Calculated properties

When the reaction [C2H5O]* + HfCl4 → Cl* + [C2H5O]HfCl3 at a full inhibitor layer of ethanol (bound by EtOH + OH* → C2H5O* + H2O; 5.9 per nm²), less one molecule per cell, on a-HfO$_2$ with a surface OH coverage of 6.7 per nm² (1.19 nm² cell, gas at 10 Pa) is calculated with transition-state theory on r2SCAN+rVV10 (remark: not checked against measurements; from a constrained structure, not a true saddle; in the adsorbed product the ligand only bridges to the surface; one patch of a glass that a learned potential made; the top may be a constrained point on the way into the layer; with estimated vibrations), the decadic logarithm of the reverse reaction rate constant, k in s⁻¹, at 250 °C is 0.7.
When a C dangling bond (backed by three Si, a C adatom over a second-layer C) with added H near the interface of SiO2 on the polar faces of 4H-SiC (model 2) (0.4 Å into the amorphous SiO2 from interface 1, the Si face, (0001), of 4H-SiC against SiO2) is calculated with HSE (remark: one site in one model; a lower structure may be missing; this method missed its lab check), the E$_b$(H) at constant q = 0 (vs. free H atom, E$_b$ > 0 means bound) is 4.68 eV, the E$_b$ vs. free H atom (E$_F$ = E$_v$ + E$_g$/2 in 4H-SiC, > 0 if bound) is 3.72 eV and the energy cost of removing the bound H as a free atom with E$_F$ at the conduction band edge of 4H-SiC is 4.68 eV.